Simulation summary

Within PBEsol on HSE06 geometries, La at the Zr position paired with Ti at the Zr position (La_Zr–Ti_Zr) in monoclinic zirconia (charge 0, spin 1/2, about C1 symmetry, nucleus: O with 1 O at 2.16 Å and 3 Zr at 2.16 to 2.20 Å, with the most spin) (remark: a lower, rearranged state exists) is found to have a Fermi contact hyperfine coupling a_iso of ¹⁷O of -40.7 MHz, an A_dip(¹⁷O) (A∥ = A_iso + 2A_dip) of -81.4 MHz, a nuclear quadrupole coupling constant of ¹⁷O of -7.21 MHz and a local spin population from Voronoi analysis of 0.519 electrons.
Within PBEsol on HSE06 geometries, B at the Si position paired with F at the O position (B_Si–F_O) in zircon-type hafnium silicate (charge -1, spin 1/2, about Cs symmetry, nucleus: O with 1 Si at 1.65 Å and 2 Hf at 2.08 to 2.25 Å, 2.85 Å from the atom with the most spin, mean of 2 alike) (remark: this charge is never the stable one) is found to have a Fermi contact hyperfine coupling a_iso of ¹⁷O of -45.7 MHz, an A_dip(¹⁷O) (A∥ = A_iso + 2A_dip) of -5.93 MHz, a nuclear quadrupole coupling constant of ¹⁷O of 2.67 MHz and a local spin population from Voronoi analysis of 0.051 electrons.